h-boron nitride, C(B), μ_tot(q = 0) = 1 μB, μ_tot(q = -1) = 0 μB by HISS → mass-weighted displacement ΔQ between the charge states (0/-1) 1.63 amu^½ Å, largest displacement of an atom between the charge states (0/-1) 0.33 Å
rutile (titanium(IV) oxide), Zn(Ti), μ_tot(q = -1) = 1 μB, μ_tot(q = -2) = 0 μB by HISS (remark: one charge is never the lowest (negative U); depends on the cell's size) → mass-weighted displacement ΔQ between the charge states (-1/-2) 3.12 amu^½ Å, largest displacement of an atom between the charge states (-1/-2) 0.27 Å
monoclinic zirconium oxide [#14], Se(O), O site with Zr coordination number 3 and average bond distance 2.09 Å, supercell moment 0 μB for charge +8, 1 μB for charge +7 by DD-r2SCAN (remark: it has rearranged away from the named sites; one charge is never the lowest (negative U); an unsure charge correction) → mass-weighted displacement ΔQ between the charge states (+8/+7) 5.05 amu^½ Å, largest displacement of an atom between the charge states (+8/+7) 0.60 Å
V_O near the SiO2/Si(110) interface, site in the amorphous SiO2 film, 3.4 Å off interface 2, CN = 2 (Si) by HSE (remark: one site in one model; one charge is only metastable; its rebonding leaves an atom further out short of a bond; this method missed its lab check; includes rebonding) → mass-weighted displacement ΔQ between the charge states (+2/0) 14.4 amu^½ Å
a Si vacancy near the interface of Al2O3 on Si(001), 0.4 Å into the Si from interface 2, the lower (001) face of Si against Al2O3, at a site bonded to 2 O + 2 Si by HSE (remark: one site in one model; one charge is only metastable; includes a wider rearrangement of the stack; the carrier is trapped on other atoms nearby; its rebonding leaves an atom further out short of a bond; not converged with the cell's size; this method missed its lab check; includes rebonding) → mass-weighted displacement ΔQ between the charge states (+2/+1) 3.4 amu^½ Å
α-aluminium oxide [#167], Mg(Al), μ_tot(q = 0) = 1 μB, μ_tot(q = -1) = 0 μB by HSE → mass-weighted displacement ΔQ between the charge states (0/-1) 1.56 amu^½ Å, largest displacement of an atom between the charge states (0/-1) 0.16 Å
diamond cubic elemental silicon, In(Si)–Pt(Si), μ_tot(q = +1) = 0 μB, μ_tot(q = 0) = 1 μB by DD-r2SCAN → mass-weighted displacement ΔQ between the charge states (+1/0) 2.85 amu^½ Å, largest displacement of an atom between the charge states (+1/0) 0.15 Å
diamond (carbon), substitutional vanadium impurity, μ_tot(q = 0) = 1 μB, μ_tot(q = -1) = 2 μB by HSE → mass-weighted displacement ΔQ between the charge states (0/-1) 0.24 amu^½ Å, largest displacement of an atom between the charge states (0/-1) 0.02 Å